Calculations on ordered In0.4Ga0.6As0.2Sb0.8(010) (Imm2, No. 44) (4.4 Å film) with LDA yield an ionisation energy of 4.81 eV.